{"compound": "MnFe5CoNi5", "space_group": "P4mm", "system": "Cu substituting for Ni (site 2 of 5), 5% Cu", "method": "GGA-PBEsol", "electronic density of states near the Fermi level (within about 0.4 eV) [states/eV per atom]": 0.995, "near-EF spin polarization [%]": -8.04, "total spin magnetic moment of the cell [Bohr magnetons]": 63.16, "largest local magnetic moment (spin contribution) [Bohr magnetons]": 2.538}
{"compound": "In₂AlAs₃", "space_group": "C222₁, No. 20", "system": "(110)-oriented surface, film thickness 16.9 Å", "method": "GGA-PBEsol", "computed band-gap energy [eV]": 0.87}
{"compound": "Ba₂SeTe", "space_group": "Pmmn, No. 59", "system": "(010)-oriented surface, film thickness 13.5 Å", "method": "GGA-PBEsol", "VBM depth below vacuum [eV]": 4.20}
{"compound": "Mg₅ZnO₆", "space_group": "Pmmm, No. 47", "system": "N atom occupying an O lattice site (site 3 of 4), substituted fraction x = 1/24", "method": "DFT-LDA", "computed widest gap in the density of states around EF [eV]": 2.828, "computed gap between the highest occupied and lowest unoccupied levels [eV]": 0.074}
{"compound": "Ta4Ru", "space_group": "I4/m", "system": "(100) surface, 7.2 Å film", "method": "mBEEF", "remark": "doubtful: it includes the strain energy of another functional's geometry", "surface energy per unit area [J m⁻²]": 2.81}
{"compound": "BaMgGe", "space_group": "Cmcm, No. 63", "method": "EV93", "electronic density of states near the Fermi level (within about 0.4 eV) [states/eV per atom]": 0.241}
{"compound": "ZnTe", "system": "Pt atom occupying a Zn lattice site, substituted fraction x = 1/16", "method": "r2SCAN+rVV10", "remark": "doubtful: the moment doesn't fit the electron count, so bands are partly filled on this k-mesh", "total spin magnetic moment of the cell [Bohr magnetons]": 1.778, "largest local magnetic moment (spin contribution) [Bohr magnetons]": 0.544}
{"compound": "Ta₃Cu₂AuZn₆", "space_group": "Cmmm, No. 65", "method": "r2SCAN meta-GGA", "aggregate shear-wave velocity VS [km/s]": 2.305, "Debye characteristic temperature from elastic data [K]": 313.9}
{"compound": "V₈Ru", "space_group": "I4/mmm, No. 139", "system": "Nb atom occupying a vanadium lattice site (next to 2 Ru and 6 V), substituted fraction x = 1/24", "method": "r2SCAN meta-GGA", "substitution energy [eV]": 0.35}
{"compound": "In₄N₃As", "space_group": "Pmm2, No. 25", "method": "r2SCAN meta-GGA", "electronic density of states near the Fermi level (within about 0.4 eV) [states/eV per atom]": 0.067}
{"compound": "Ca₆Sn₂O", "space_group": "P3̄m1, No. 164", "system": "neutral Sn antisite on the Ca site, 27-site supercell", "method": "r2SCAN meta-GGA", "average outward movement of the atoms coordinating the defect site [Å]": 0.209, "max. displacement of host atoms [Å]": 0.420}
{"compound": "C15 ScIr₂", "system": "Lu atom occupying a Sc lattice site, substituted fraction x = 1/8", "method": "r2SCAN meta-GGA", "substitution energy [eV]": -0.19}
{"compound": "Y₄RhNi", "space_group": "C2/c, No. 15", "method": "r2SCAN meta-GGA", "shortest interatomic distance [Å]": 2.723}
{"compound": "HfZrCSi", "space_group": "P4/mmm, No. 123", "method": "GGA-PBEsol", "formation energy [eV per atom]": -0.44}
{"compound": "Ba₂TiRuO₆", "space_group": "Cmmm, No. 65", "system": "Cs atom occupying a Ba lattice site, substituted fraction x = 1/6", "method": "vdW-DF2", "electronic density of states near the Fermi level (within about 0.4 eV) [states/eV per atom]": 0.421, "total spin magnetic moment of the cell [Bohr magnetons]": 0.094, "largest local magnetic moment (spin contribution) [Bohr magnetons]": 0.032}
{"compound": "α-FeSi₂", "system": "As atom occupying a Si lattice site, substituted fraction x = 1/16", "method": "HSE06 hybrid DFT", "remark": "doubtful", "total spin magnetic moment of the cell [Bohr magnetons]": 3.215}
{"compound": "V₂Se₃", "space_group": "C2/m, No. 12", "system": "freestanding sheet, 1L", "method": "rVV10", "cleavage energy [J m⁻²]": 0.46}
{"compound": "SnAt₂", "space_group": "P6₃mc, No. 186", "system": "freestanding sheet, 2 ML", "method": "TASK", "VBM depth below vacuum [eV]": 5.48}
{"compound": "MnPdO₄", "system": "freestanding sheet", "method": "r2SCAN+rVV10", "VBM depth below vacuum [eV]": 8.21}
{"compound": "Sr2Ag2In", "space_group": "C2/c", "system": "(100) surface, 15.4 Å film", "method": "GGA-PBEsol", "workfunction [eV]": 2.52}
{"compound": "RbFeMo₂O₈", "space_group": "P3̄, No. 147", "system": "(101̄0)-oriented surface, film thickness 4.9 Å", "method": "HSE06 hybrid DFT", "remark": "not the ground state", "largest local magnetic moment (spin contribution) [Bohr magnetons]": 2.623}
{"compound": "Sc₄RhPd₂Ag", "space_group": "R3̄m, No. 166", "method": "SevenNet-0 (machine-learned potential)", "lowest ω_opt(Γ) (< 0 if imaginary) [cm^-1]": 22.98}
{"compound": "WNi2", "space_group": "P6/mmm", "system": "(10-10) surface, 10.5 Å film", "method": "BEEF-vdW", "surface energy per unit area [J m⁻²]": 2.64}
{"compound": "CaY₂Se₄", "space_group": "Imma, No. 74", "system": "(110)-oriented surface, film thickness 11.6 Å", "method": "HSEsol+SOC", "computed lowest direct band-gap energy E_dir [eV]": 2.330}